cubic GeHfO3 [Pm-3m] by HSE06+BSE => median photon energy of the optical transitions 4.777 eV